Simulation summary

Crystal	Case	Functional	Remark	Energetically favored charge state with the Fermi level at the top of the valence band of amorphous Al2O3 [e]	q at E_F = E_CBM of amorphous Al2O3 [e]
oxygen vacancy near the a-Al2O3/a-SiO2 interface	depth in a-Al2O3 = 5.2 Å, relative to interface 1	TASK	one site in one model; shallow levels aren't counted; a nearby site is lower; a lower state of another sort isn't counted; includes a wider rearrangement of the stack; a lower structure may be missing	2	-2